Computed values

crystal	system	theory	remark	result
the reaction Mo(OH)* → Mo* + OH* on Si-terminated hexagonal MoSi2(10-11)	-	harmonic transition-state theory on RPBE//rev-vdW-DF2	the saddle has no imaginary mode on a rigid slab	log₁₀ of the forward rate constant kf (s⁻¹) at 200 °C 0.7; log₁₀ of the forward rate constant kf (s⁻¹) at 300 °C 2.6; log₁₀ of the forward rate constant kf (s⁻¹) at 400 °C 4.0; log10 of the reverse rate constant in s⁻¹ at 300 °C, per site at unit coverages 8.8
decomposition of surface-bound H₂ to 2 surface-bound hydrogen atoms on Ru(101̄5) already carrying 11.8 O per nm²	surface cell area 1.35 nm²	harmonic transition-state theory on RPBE//rev-vdW-DF2	the search may have missed a lower arrangement of the layer; no saddle, and the path may rise further; the reactant is unbound in this method, so this means little	log₁₀ of the forward rate constant kf (s⁻¹) at 200 °C 12.1; log₁₀ of the forward rate constant kf (s⁻¹) at 300 °C 12.3; log₁₀ of the forward rate constant kf (s⁻¹) at 400 °C 12.3
reaction Al(CH3)2(Cp)* → Al(CH3)2* + (Cp)* on Al/Ir-terminated IrAl(110)	-	harmonic transition-state theory on RPBE//rev-vdW-DF2	-	log₁₀ of the forward rate constant kf (s⁻¹) at 200 °C 8.7; log₁₀ of the forward rate constant kf (s⁻¹) at 300 °C 9.5; log₁₀ of the forward rate constant kf (s⁻¹) at 400 °C 10.2; log10 of the reverse rate constant in s⁻¹ at 300 °C, per site at unit coverages 7.9; log10 of the reactive uptake coefficient per gas-surface collision at T = 300 °C -1.4
reaction IrO(MeCp)* → Ir(MeCp)* + O* on Ir(211)	-	harmonic transition-state theory on RPBE//rev-vdW-DF2	-	log₁₀ of the forward rate constant kf (s⁻¹) at 200 °C 8.5; log₁₀ of the forward rate constant kf (s⁻¹) at 300 °C 9.3; log₁₀ of the forward rate constant kf (s⁻¹) at 400 °C 9.8; log10 of the reverse rate constant in s⁻¹ at 300 °C, per site at unit coverages -1.7
Mo–C₆H₆ bond cleavage in adsorbed Mo(C₆H₆), giving Mo* + C₆H₆*, on Mo(321)	-	harmonic transition-state theory on optB88-vdW//rev-vdW-DF2	the same calculation in rev-vdW-DF2 missed its lab check on barriers; the barrier may be far too high, as the path may not begin at the reactant's lowest pose; DFT didn't follow the whole path	log₁₀ of the forward rate constant kf (s⁻¹) at 200 °C 2.0; log₁₀ of the forward rate constant kf (s⁻¹) at 300 °C 3.9; log₁₀ of the forward rate constant kf (s⁻¹) at 400 °C 5.3; log10 of the reverse rate constant in s⁻¹ at 300 °C, per site at unit coverages 4.7
the reaction MoCl2* → MoCl* + Cl* on Si-terminated Mo3Si(110)	-	harmonic transition-state theory on optB88-vdW//rev-vdW-DF2	the same calculation in rev-vdW-DF2 missed its lab check on barriers	log₁₀ of the forward rate constant kf (s⁻¹) at 200 °C 9.7; log₁₀ of the forward rate constant kf (s⁻¹) at 300 °C 10.3; log₁₀ of the forward rate constant kf (s⁻¹) at 400 °C 10.8; log10 of the reverse rate constant in s⁻¹ at 300 °C, per site at unit coverages 11.5
surface reaction Al(CH₃)Cl_ads → Al(CH₃)_ads + Cl_ads on single-crystal W(110)	-	harmonic transition-state theory on optB88-vdW//rev-vdW-DF2	the same calculation in rev-vdW-DF2 missed its lab check on barriers; a bond is so stretched that an adsorbate may be little more than its pieces	log₁₀ of the forward rate constant kf (s⁻¹) at 200 °C 12.3; log₁₀ of the forward rate constant kf (s⁻¹) at 300 °C 12.3; log₁₀ of the forward rate constant kf (s⁻¹) at 400 °C 12.4
reaction Al(iPr-amd)I2* → Al(iPr-amd)I* + I* on Al/Co-terminated CoAl(110)	iPr-amd: N,N'-diisopropylacetamidinate	harmonic transition-state theory on rev-vdW-DF2	this method missed its lab check on barriers; an adsorbate has partly split; the program warned about an electronic state	log₁₀ of the forward rate constant kf (s⁻¹) at 200 °C 10.5; log₁₀ of the forward rate constant kf (s⁻¹) at 300 °C 10.9; log₁₀ of the forward rate constant kf (s⁻¹) at 400 °C 11.1
CN* dissociation to C* and N* on the Rh(111) surface in the presence of preadsorbed nitrogen (6.0 atoms/nm²)	surface cell area 1.01 nm²	harmonic transition-state theory on optB88-vdW//rev-vdW-DF2	the same calculation in rev-vdW-DF2 missed its lab check on clean surfaces' barriers; the layer has a lower arrangement that the search missed	log₁₀ of the forward rate constant kf (s⁻¹) at 200 °C -12.8; log₁₀ of the forward rate constant kf (s⁻¹) at 300 °C -8.5; log₁₀ of the forward rate constant kf (s⁻¹) at 400 °C -5.4
surface reaction SiH₃SiH₂SiH₂(a) → SiH₂SiH₂(a) + SiH₃(a) on ZrSi₂(021) terminated by Si (cell with c < a < b)	-	harmonic transition-state theory on rev-vdW-DF2	this method missed its lab check on barriers	log₁₀ of the forward rate constant kf (s⁻¹) at 200 °C 8.2; log₁₀ of the forward rate constant kf (s⁻¹) at 300 °C 9.0; log₁₀ of the forward rate constant kf (s⁻¹) at 400 °C 9.6; log10 of the reverse rate constant in s⁻¹ at 300 °C, per site at unit coverages -4.5
the reaction CHCHCH* → C2H2* + CH* on Si-terminated NiSi2(111)	-	harmonic transition-state theory on rev-vdW-DF2	this method missed its lab check on barriers	log₁₀ of the forward rate constant kf (s⁻¹) at 200 °C -12.0; log₁₀ of the forward rate constant kf (s⁻¹) at 300 °C -7.6; log₁₀ of the forward rate constant kf (s⁻¹) at 400 °C -4.5; log10 of the reverse rate constant in s⁻¹ at 300 °C, per site at unit coverages 2.3
Cl abstraction from adsorbed SiCl₃OC(CH₃)(CHC(CH₃)(O)), giving SiCl₂OC(CH₃)(CHC(CH₃)(O))* + Cl*, on Ni/Si-terminated NiSi(111)	-	harmonic transition-state theory on RPBE//rev-vdW-DF2	a lower, chelated state may have been missed; the saddle is mainly another motion than the bond's breaking	log₁₀ of the forward rate constant kf (s⁻¹) at 200 °C 1.1; log₁₀ of the forward rate constant kf (s⁻¹) at 300 °C 3.0; log₁₀ of the forward rate constant kf (s⁻¹) at 400 °C 4.3
surface reaction TaI₅(ads) + AlH₃(ads) → AlH₃I(ads) + TaI₄(ads) on Al-terminated Al₃Ta(110)	-	harmonic transition-state theory on RPBE//rev-vdW-DF2	further bonds break past the saddle	log10 of the forward reaction rate per site in s⁻¹ at unit coverages and 200 °C 6.6; log10 of the forward reaction rate per site in s⁻¹ at unit coverages and 300 °C 7.6; log10 of the forward reaction rate per site in s⁻¹ at unit coverages and 400 °C 8.3; log10 of the reverse rate constant in s⁻¹ at 300 °C, per site at unit coverages -3.0
CH₃NH₂_ad → CH₃NH_ad + H_ad on PtSi (011) (Si-terminated, axes b < a < c)	-	harmonic transition-state theory on rev-vdW-DF2	this method missed its lab check on barriers	log₁₀ of the forward rate constant kf (s⁻¹) at 200 °C 4.9; log₁₀ of the forward rate constant kf (s⁻¹) at 300 °C 6.3; log₁₀ of the forward rate constant kf (s⁻¹) at 400 °C 7.3; log10 of the reverse rate constant in s⁻¹ at 300 °C, per site at unit coverages 0.1; log10 of the reactive uptake coefficient per gas-surface collision at T = 300 °C 0.0
splitting of chemisorbed SiHCl into adsorbed SiH and a chlorine adatom on Si-terminated CoSi₂(111)	-	harmonic transition-state theory on optB88-vdW//rev-vdW-DF2	the same calculation in rev-vdW-DF2 missed its lab check on barriers; the barrier may be too low, as DFT didn't follow the whole path	log₁₀ of the forward rate constant kf (s⁻¹) at 200 °C 4.5; log₁₀ of the forward rate constant kf (s⁻¹) at 300 °C 5.9; log₁₀ of the forward rate constant kf (s⁻¹) at 400 °C 6.9; log10 of the reverse rate constant in s⁻¹ at 300 °C, per site at unit coverages 8.3
reaction TiCpCl3* → TiCpCl2* + Cl* on Si-terminated C49-TiSi2(021) (axes a < c < b)	-	harmonic transition-state theory on rev-vdW-DF2	this method missed its lab check on barriers; DFT didn't follow the whole path	log₁₀ of the forward rate constant kf (s⁻¹) at 200 °C 10.8; log₁₀ of the forward rate constant kf (s⁻¹) at 300 °C 11.1; log₁₀ of the forward rate constant kf (s⁻¹) at 400 °C 11.2; log10 of the reactive uptake coefficient per gas-surface collision at T = 300 °C -2.2
reaction CuCl* → Cu* + Cl* on Al-terminated θ-CuAl2(001) precovered with 2.7 Al per nm²	surface cell area 1.46 nm²	harmonic transition-state theory on r2SCAN+rVV10//rev-vdW-DF2	the same calculation in rev-vdW-DF2 missed its lab check on clean surfaces' barriers; the surface itself rearranges; an adsorbed state may be short-lived; the saddle has no imaginary mode on a rigid slab	log₁₀ of the forward rate constant kf (s⁻¹) at 200 °C 11.6; log₁₀ of the forward rate constant kf (s⁻¹) at 300 °C 11.7; log₁₀ of the forward rate constant kf (s⁻¹) at 400 °C 11.8
reaction AlH3I* + Cu* → AlH2I* + CuH* on Cu(111)	-	harmonic transition-state theory on r2SCAN+rVV10//rev-vdW-DF2	the same calculation in rev-vdW-DF2 missed its lab check on barriers; a bond is so stretched that an adsorbate may be little more than its pieces	log10 of the forward reaction rate per site in s⁻¹ at unit coverages and 200 °C 11.3; log10 of the forward reaction rate per site in s⁻¹ at unit coverages and 300 °C 11.6; log10 of the forward reaction rate per site in s⁻¹ at unit coverages and 400 °C 11.9
CNH₂* → NH₂* + C* on Al/Ni-terminated NiAl(110)	-	harmonic transition-state theory on r2SCAN+rVV10//rev-vdW-DF2	the same calculation in rev-vdW-DF2 missed its lab check on barriers	log₁₀ of the forward rate constant kf (s⁻¹) at 200 °C 5.1; log₁₀ of the forward rate constant kf (s⁻¹) at 300 °C 6.4; log₁₀ of the forward rate constant kf (s⁻¹) at 400 °C 7.4; log10 of the reverse rate constant in s⁻¹ at 300 °C, per site at unit coverages 3.6
splitting of chemisorbed Al(C₂H₅)I₂ into adsorbed Al(C₂H₅)I and an iodine adatom on Al-terminated Al₃Ti(110)	-	harmonic transition-state theory on rev-vdW-DF2	this method missed its lab check on barriers	log₁₀ of the forward rate constant kf (s⁻¹) at 200 °C 11.8; log₁₀ of the forward rate constant kf (s⁻¹) at 300 °C 11.9; log₁₀ of the forward rate constant kf (s⁻¹) at 400 °C 12.0; log10 of the reverse rate constant in s⁻¹ at 300 °C, per site at unit coverages 11.9; log10 of the reactive uptake coefficient per gas-surface collision at T = 300 °C 0.0
surface reaction CH₃CH(CH₃)OH_ads → CH₃CH(CH₂)OH_ads + H_ads on single-crystal Co(0001)	-	harmonic transition-state theory on r2SCAN+rVV10//rev-vdW-DF2	the same calculation in rev-vdW-DF2 missed its lab check on barriers	log₁₀ of the forward rate constant kf (s⁻¹) at 200 °C 3.4; log₁₀ of the forward rate constant kf (s⁻¹) at 300 °C 4.9; log₁₀ of the forward rate constant kf (s⁻¹) at 400 °C 6.0; log10 of the reverse rate constant in s⁻¹ at 300 °C, per site at unit coverages 4.9; log10 of the reactive uptake coefficient per gas-surface collision at T = 300 °C -4.6
AlH(CH₃)₂Cl* + Rh(CO)₂* -> Rh(CH₃)(CO)₂* + AlH(CH₃)Cl* on Al/Rh-terminated RhAl (110)	-	harmonic transition-state theory on rev-vdW-DF2	this method missed its lab check on barriers; a bond is so stretched that an adsorbate may be little more than its pieces; the barrier may be far too high, as the path may not begin at the reactant's lowest pose	log10 of the forward reaction rate per site in s⁻¹ at unit coverages and 200 °C -0.7; log10 of the forward reaction rate per site in s⁻¹ at unit coverages and 300 °C 1.6; log10 of the forward reaction rate per site in s⁻¹ at unit coverages and 400 °C 3.2